Simulation summary

tetragonal TaCo2Al5 (I4/mmm), (100) facet, 7.8-Å-thick slab; HSE03; work function Φ 4.6 eV
monoclinic Pd4AuIn (C2/m), (100) facet, 8.4-Å-thick slab; r2SCAN; work function Φ 4.6 eV
MgAg3Zn3, (0001) thin film, ≈9-Å-thick layer, indices in the ordered crystal's lattice basis; r2SCAN; work function Φ 4.5 eV
tetragonal SrHfPd2 (P4/mmm), (110) facet, 9.6-Å-thick slab; PBEsol; work function Φ 3.0 eV
tetragonal AuSn5Sb4 (I4/mmm), (100) facet, 8.5-Å-thick slab; r2SCAN; work function Φ 4.8 eV
Y3Ni2CuAl3, (10-10) thin film, around 12 Å in thickness, indices relative to the ordered structure's axes, outermost Y exchanged for Sc; HSE06; work function Φ 3.3 eV
NiAl2 (C2/m), (100) surface, 12.8 Å film; LDA; work function Φ 4.5 eV
Ni3Sn-type La3Al (P63/mmc), (0001) surface, 10.7 Å film; LDA; work function Φ 3.4 eV
rhombohedral Y4SeS2 (R-3m), (10-11) facet, 16.6-Å-thick slab; BEEF-vdW; work function Φ 3.7 eV
monoclinic In4AsSb3 (C2/m), (010) facet, 4.2-Å-thick slab; PBEsol; work function Φ 4.6 eV
rhombohedral Nb3W (R-3m), (0001) facet, 5.6-Å-thick slab; HISS; work function Φ 3.5 eV
TiCoGa2, (001) thin film, ≈9-Å-thick layer, indices in the ordered crystal's lattice basis; PBEsol; work function Φ 4.3 eV
Y2Ni2Sn (Immm), (010) surface, 5.6 Å film; LDA; work function Φ 4.0 eV
trigonal HfTi2C2N (P3m1), (11-20) facet, 9.3-Å-thick slab; PBEsol; work function Φ 3.6 eV
Ta2Fe3Co, (10-10) film, about 12 Å thick (on the ordered crystal's own axes), with Mo for the outermost Fe; HSE03 (remark: doubtful); work function Φ 4.2 eV
RhPt2Zn, (100) thin film, approximately 8 Å in thickness, {110}-oriented in the parent tetragonal frame, palladium in place of the outermost platinum; LDA; work function Φ 5.2 eV
Hf2ZnC (R-3m), (11-20) surface, 4.9 Å film; HSE06; work function Φ 3.5 eV
cubic dinickel silicide (Fm-3m), (111) facet, 12.1-Å-thick slab; vdW-DF3-opt1; work function Φ 4.8 eV; vs observed: Ni2Si (Pnma): work function = 4.94 eV
tetragonal Hf3RhCu2 (P4/mmm), (110) facet, 9.2-Å-thick slab; HSE06; work function Φ 3.9 eV
Fe4CoPd2Ni (P4mm), (110) surface, 9.4 Å film; r2SCAN; work function Φ 4.6 eV
PtPdTe3S, gold-for-platinum substitution in a sheet, 1 of 4 replaced; r2SCAN (remark: doubtful); work function Φ 4.4 eV
rhombohedral Sn3BiTe4 (R-3m), (10-10) facet, 4.0-Å-thick slab; HSE06 (remark: doubtful: the cells may differ in a second way, such as a distortion that only some of them made, so their differences needn't come from the stated change); work function Φ 5.1 eV
tetragonal UMn4P2 (P42/mnm), (100) facet, 3.5-Å-thick slab; LDA (remark: doubtful); work function Φ 4.9 eV
tetragonal Ir3Si (I4/mcm), (101) facet, 10.9-Å-thick slab; HSE06; work function Φ 5.1 eV